Simulation summary

At the DFT (PBE) level, TaMoS in #129 shows an atomic volume of 17.8 Å^3/atom.